{"compound": "orthorhombic Ba2F6Pb(001) surface", "space_group": "Immm, orthorhombic", "system": "6.4 Å thick film", "method": "SOGGA", "ionization energy [eV]": 5.10}
{"compound": "Hg2Zn2SeTe3", "space_group": "P3m1", "system": "(11-20) surface, 4.4 Å film", "method": "WC", "ionization energy [eV]": 5.44}
{"compound": "orthorhombic beryllium silicon nitride(010) surface", "space_group": "Pna21, orthorhombic", "system": "8.6 Å thick film", "method": "HLE17", "ionization energy [eV]": 7.64}
{"compound": "monoclinic ordered BeHg0.5Zn0.5S2(010) surface", "space_group": "Cm, monoclinic", "system": "5.5 Å thick film", "method": "HSE06", "ionization energy [eV]": 6.60}
{"compound": "MgAs2O6", "space_group": "P-31m", "system": "(11-20) surface, 9.6 Å film", "method": "r²SCAN+D3(BJ)", "ionization energy [eV]": 8.01}
{"compound": "triclinic CrF6Ge2", "space_group": "P-1, triclinic", "system": "nanosheet, 2 monolayers", "method": "r²SCAN+rVV10", "ionization energy [eV]": 3.90}
{"compound": "rhombohedral O6Pb3Sn(11-20) surface", "space_group": "R-3, rhombohedral", "system": "11.9 Å thick film", "method": "LDA", "ionization energy [eV]": 5.45}
{"compound": "trigonal Br6CrCs2Li(10-10) surface", "space_group": "P-3m1, trigonal", "system": "6.4 Å thick film", "method": "PBEsol", "ionization energy [eV]": 5.10}
{"compound": "InAl4P4As", "space_group": "R3m", "system": "(11-20) surface, 5.9 Å film", "method": "r2SCAN", "ionization energy [eV]": 5.67}
{"compound": "trigonal AcBi2Li2Rb(11-20) surface", "space_group": "P-3m1, trigonal", "system": "9.8 Å thick film", "method": "r2SCAN", "ionization energy [eV]": 3.41}
{"compound": "RbLaS2", "space_group": "R-3m", "system": "(11-20) surface, 4.3 Å film", "method": "SCAN+rVV10", "ionization energy [eV]": 4.99}
{"compound": "TlSbF6", "space_group": "C2/m", "system": "(100) surface, 7.6 Å film", "method": "HSE12s", "ionization energy [eV]": 9.53}
{"compound": "monoclinic F4FeMg(001) surface", "space_group": "C2/c, monoclinic", "system": "7.1 Å thick film", "method": "r2SCAN", "ionization energy [eV]": 4.85}
{"compound": "orthorhombic GeHfO8Si2(100) surface", "space_group": "Cmm2, orthorhombic", "system": "9.2 Å thick film", "method": "r2SCAN", "ionization energy [eV]": 7.33}
{"compound": "AuAsTe", "space_group": "C2/m", "system": "(001) surface, 6.6 Å film", "method": "PBEsol", "ionization energy [eV]": 4.78}
{"compound": "monoclinic Bi2I2STe", "space_group": "Pm, monoclinic", "system": "nanosheet, 3 monolayers", "method": "LDA", "remark": "doubtful", "ionization energy [eV]": 6.34}
{"compound": "rhombohedral SSb2Te2", "space_group": "R-3m, rhombohedral", "system": "nanosheet, 2 monolayers", "method": "HISS", "ionization energy [eV]": 5.20}
{"compound": "orthorhombic Al2CoO8Te(100) surface", "space_group": "Cmmm, orthorhombic", "system": "9.2 Å thick film", "method": "HSE06", "remark": "doubtful", "ionization energy [eV]": 6.85}
{"compound": "orthorhombic ordered InAs0.5Sb0.5(110) surface", "space_group": "Pmc21, orthorhombic", "system": "7.7 Å thick film", "method": "TM", "ionization energy [eV]": 4.79}
{"compound": "monoclinic ordered Sn0.2Ge0.4Si0.4(100) surface", "space_group": "C2/m, monoclinic", "system": "slab thickness 10.1 Å, H-passivated", "method": "HSE06", "ionization energy [eV]": 4.90}
{"compound": "orthorhombic ordered PbSe0.4Te0.6(100) surface", "space_group": "Immm, orthorhombic", "system": "8.9 Å thick film", "method": "PBEsol", "remark": "doubtful: the cells may differ in a second way, such as a distortion that only some of them made, so their differences needn't come from the stated change", "ionization energy [eV]": 4.63}
{"compound": "trigonal BaSb2Zn2(11-20) surface", "space_group": "P-3m1, trigonal", "system": "9.1 Å thick film", "method": "MGGAC", "ionization energy [eV]": 3.93}
{"compound": "monoclinic Mg2Nb2O7(110) surface", "space_group": "C2/m, monoclinic", "system": "15.5 Å thick film", "method": "HSEsol", "ionization energy [eV]": 8.37}
{"compound": "tetragonal AcOPZn(100) surface", "space_group": "P4/nmm, tetragonal", "system": "6.1 Å thick film", "method": "HISS", "ionization energy [eV]": 4.25}
{"compound": "orthorhombic CuKS(001) surface", "space_group": "Pnma, orthorhombic", "system": "9.3 Å thick film", "method": "PBEsol", "ionization energy [eV]": 3.64}
{"compound": "orthorhombic CdS3Sn2", "space_group": "Imm2, orthorhombic", "system": "nanosheet, 2 monolayers", "method": "N12-SX", "remark": "doubtful: this k-mesh is coarse for a metal", "ionization energy [eV]": 4.50}
{"compound": "orthorhombic copper pyrovanadate (Cu2V2O7)", "space_group": "Fdd2, orthorhombic", "system": "(010)-oriented surface, 15.2 Å thick film", "method": "HISS", "remark": "not the ground state", "ionization energy [eV]": 8.45}
{"compound": "rhombohedral BeK4P2(11-20) surface", "space_group": "R-3m, rhombohedral", "system": "11.0 Å thick film", "method": "r2SCAN", "ionization energy [eV]": 2.67}
{"compound": "orthorhombic bismuth telluride (Bi2Te3)", "space_group": "Pnma, orthorhombic", "system": "nanosheet, 2 monolayers", "method": "rVV10", "ionization energy [eV]": 5.13, "lab value": "Bi2Te3 (R-3m): ionisation energy 5.3 eV (photoemission threshold)"}
{"compound": "monoclinic O3SnTa(100) surface", "space_group": "C2, monoclinic", "system": "7.7 Å thick film", "method": "r²SCAN+D3(BJ)-ATM", "ionization energy [eV]": 5.76}
{"compound": "Ag2AuVS4", "space_group": "I-42m", "system": "(100) surface, 8.3 Å film", "method": "HSEsol+SOC", "remark": "doubtful: this k-mesh is coarse for a metal", "ionization energy [eV]": 6.16}
{"compound": "AlGa4N2P3", "system": "(11-20) surface slab, thickness: approx. 7 Å, indexing: ordered cell, substitution: Sb for outermost P", "method": "HSE06", "ionization energy [eV]": 5.52}